La2Bi7O14 (P1) / DFT-r2SCAN / minimum Bi–O interatomic distance 2.05 Å / minimum La–O interatomic distance 2.31 Å
CrGe (P213) / DFT-r2SCAN / minimum Cr–Ge interatomic distance 2.47 Å
Ca5P3F (P63/mcm) / DFT-r2SCAN / minimum Ca–F interatomic distance 2.60 Å / minimum Ca–P interatomic distance 2.82 Å
Sn2Sb2Te5 (P-3m1) / r2SCAN+rVV10 / minimum Sb–Te interatomic distance 3.01 Å / minimum Sn–Te interatomic distance 3.13 Å
Sc4As3S (Cmmm) / DFT-r2SCAN / minimum Sc–As interatomic distance 2.70 Å / minimum Sc–S interatomic distance 2.70 Å
Y2CSe (R-3m) / DFT-r2SCAN / minimum Y–C interatomic distance 2.55 Å / minimum Y–Se interatomic distance 2.92 Å
ScIn2S4 (Imma) / DFT-r2SCAN / minimum In–S interatomic distance 2.54 Å / minimum Sc–S interatomic distance 2.60 Å
Cs2DyCl5 (Pnma) / r2SCAN+rVV10 / minimum Dy–Cl interatomic distance 2.56 Å / minimum Cs–Cl interatomic distance 3.43 Å
ordered CuGaTe0.5S1.5 (C2) / DFT-r2SCAN / minimum Cu–S interatomic distance 2.30 Å / minimum Ga–S interatomic distance 2.31 Å / minimum Cu–Te interatomic distance 2.56 Å
ZnF3 (R-3c) / DFT-r2SCAN / minimum Zn–F interatomic distance 1.92 Å
La3ONS2 (C2/m) / DFT-r2SCAN / minimum La–N interatomic distance 2.26 Å / minimum La–O interatomic distance 2.40 Å / minimum La–S interatomic distance 2.92 Å
Na2TiCl4 (Pbam) / r2SCAN+U / minimum Ti–Cl interatomic distance 2.55 Å / minimum Na–Cl interatomic distance 2.80 Å
spinel ZnIn2O4 (Fd-3m) / DFT-r2SCAN / minimum Zn–O interatomic distance 2.02 Å / minimum In–O interatomic distance 2.18 Å
BaLa2PtO5 (P4/mbm) / DFT-r2SCAN / minimum Pt–O interatomic distance 2.01 Å / minimum La–O interatomic distance 2.34 Å / minimum Ba–O interatomic distance 2.97 Å
KCu3S2 (C2/m) / DFT-r2SCAN / minimum Cu–S interatomic distance 2.22 Å / minimum K–S interatomic distance 3.20 Å
Ba2SrRuO6 (I4/m) / DFT-r2SCAN / minimum Ru–O interatomic distance 1.90 Å / minimum Sr–O interatomic distance 2.40 Å / minimum Ba–O interatomic distance 2.77 Å
Sr2TiO3F2 (P4/nmm) / DFT-r2SCAN / minimum Ti–O interatomic distance 1.75 Å / minimum Sr–F interatomic distance 2.42 Å / minimum Sr–O interatomic distance 2.47 Å
MnPtO4 (Cmmm) / r2SCAN+U / minimum Mn–O interatomic distance 1.89 Å / minimum Pt–O interatomic distance 1.98 Å
La2MgO4 (Cmce) / DFT-r2SCAN / minimum Mg–O interatomic distance 1.97 Å / minimum La–O interatomic distance 2.34 Å
ordered FeSe0.5S1.5 (Pm) / DFT-r2SCAN / minimum Fe–S interatomic distance 2.22 Å / minimum Se–S interatomic distance 2.32 Å
NdSBr (P21/c) / r2SCAN+rVV10 / minimum Nd–S interatomic distance 2.80 Å / minimum Nd–Br interatomic distance 3.00 Å
RhSbS4 (C2/m) / r2SCAN+rVV10 / minimum Rh–S interatomic distance 2.37 Å / minimum Sb–S interatomic distance 2.49 Å
ZnNi2O4 (I41/a) / r2SCAN+U / minimum Ni–O interatomic distance 1.89 Å / minimum Zn–O interatomic distance 1.95 Å
TlCl2 (I41/a) / r2SCAN+rVV10 / minimum Tl–Cl interatomic distance 2.46 Å
Ca2Bi2O5 (P-1) / DFT-r2SCAN / minimum Bi–O interatomic distance 2.05 Å / minimum Ca–O interatomic distance 2.25 Å
LaYCu2O2Se2 (P4mm) / DFT-r2SCAN / minimum Y–O interatomic distance 2.25 Å / minimum La–O interatomic distance 2.37 Å / minimum Cu–Se interatomic distance 2.49 Å
ordered Mg0.5Zn0.5F2 (Pnc2) / DFT-r2SCAN / minimum Mg–F interatomic distance 1.98 Å / minimum Zn–F interatomic distance 1.98 Å
ZrV2O7 (Pa-3) / DFT-r2SCAN / minimum V–O interatomic distance 1.69 Å / minimum Zr–O interatomic distance 2.08 Å
FrAuCl3 (I4/mmm) / r2SCAN+rVV10 / minimum Au–Cl interatomic distance 2.31 Å / minimum Fr–Cl interatomic distance 3.72 Å
Gd(SO4)F (Pnma) / DFT-r2SCAN / minimum S–O interatomic distance 1.45 Å / minimum Gd–F interatomic distance 2.23 Å
NpI3 (Cmcm) / r2SCAN+rVV10 / minimum Np–I interatomic distance 3.13 Å
MgGe2Te3 (Immm) / r2SCAN+rVV10 / minimum Ge–Te interatomic distance 2.96 Å / minimum Mg–Te interatomic distance 2.96 Å